Calculated properties

- AsW in I4$_1$md, in the unit cell of WP: HISS+SOC calculated VBM–CBM gap 0.0 eV